Calculated properties

At the DFT (r2SCAN) level, orthorhombic TiAlSi [Cmcm, #63] shows a quadrupole coupling size (Al) of 2.75 MHz, a highest NQR line (Al) of 0.822 MHz, a field gradient Vzz (Si) of 4.02 ×10²¹ V/m² and a field gradient's asymmetry (Si) of 0.72.
According to r2SCAN+rVV10, rhombohedral RbScGa2Cl6 [R3, #146] has an energy of formation of -1.75 eV/atom.
At the DFT (r2SCAN) level, CuMn4AlSe8 [F-43m] shows an electrons per atom (filled shells, Cu 3d) of 9.6, a band centre from the Fermi level (filled shells, Cu 3d) of -2.53 eV, an electrons per atom (filled shells, Mn 3d) of 5.3, a band centre from the Fermi level (filled shells, Mn 3d) of -3.54 eV, an electrons per atom (filled shells, Al 3p) of 1.6 and an electrons per atom (filled shells, Se 4p) of 4.8.
At the DFT (r2SCAN) level, Mg3PtZn [Pmmn] shows a shear modulus of 26.8 GPa, a Young's modulus of 71.0 GPa, a Poisson ratio of 0.33, a density of 6.01 g/cm³, a hydrostatic bulk modulus of 67.4 GPa and a universal anisotropy index of 0.72.
According to DFT (r2SCAN), Sr2YVO6 [C2/m] has an elastic constant (C44) of 37.4 GPa, an elastic constant (C55) of 86.2 GPa, an elastic constant (C66) of 36.2 GPa, an elastic constant (C15) of 11.0 GPa, an elastic constant (C25) of -14.8 GPa and an elastic constant (C35) of -19.8 GPa.
According to r2SCAN+rVV10, orthorhombic KH3Se2O6 (potassium trihydrogen selenite) [Pbcn, #60] has an electrons per atom (filled shells, K 3p) of 6.0, a band centre from the valence band top (filled shells, K 3p) of -10.71 eV, an electrons per atom (filled shells, H 1s) of 0.4, a band centre from the valence band top (filled shells, H 1s) of -6.65 eV, an electrons per atom (filled shells, Se 4p) of 2.2 and a band centre from the valence band top (filled shells, Se 4p) of -4.46 eV.
At the r2SCAN shifted to the HSE06 gap + SOC level, monoclinic BaBiSe3 [C2/m, #12] shows a refractive index at long wavelengths of 3.43, an electronic permittivity of 11.8, a refractive index at 589 nm of 3.23, a birefringence at long wavelengths of 0.957, a birefringence at 589 nm of 1.907 and an onset of direct absorption at 1 per μm of 1.12 eV.
At the DFT (r2SCAN) level, monoclinic NiFe2Se4 [C2/m, #12] shows a mean Bader basin volume (Ni) of 10.8 Å³, a mean Bader basin volume (Fe) of 11.2 Å³ and a mean Bader basin volume (Se) of 25.9 Å³.
According to DFT (r2SCAN), tetragonal RaLa2ZnO5 [I4/mcm, #140] has a distance to the next valence band of 0.00 eV.
According to r2SCAN+U, Ba2MnMoO6 [R-3m] has an electron mass (in the ab plane) of 1.8 m_e and an electron mass (along c) of 1.9 m_e.
At the r2SCAN+rVV10 level, orthorhombic MnScSn2Te5 [Cmc2_1, #36] shows an electrons per atom (filled shells, Sn 5p) of 2.0, an electrons per atom (filled shells, Te 5s) of 1.8, a band centre from the Fermi level (filled shells, Te 5s) of -10.86 eV, an electrons per atom (filled shells, Te 5p) of 4.5 and a band centre from the Fermi level (filled shells, Te 5p) of -2.26 eV.
At the DFT (r2SCAN) level, rhombohedral Sr3LaPd8 [R3m, #160] shows a reflectance (450 nm) of 45 %, a reflectance (550 nm) of 55 %, a reflectance (633 nm) of 60 % and a reflectance (650 nm) of 59 %.